DFT results

r2SCAN+rVV10 predicts that a freestanding sheet of PtS2 in P-3m1, #164 (1 layer) (remark: doubtful: it includes the strain energy of another functional's geometry) has a formation enthalpy of -0.4 eV per atom.
MACE-MPA-0 (machine-learned potential) predicts that antiperovskite Sc3AlC has a volume of 18 Å^3/atom.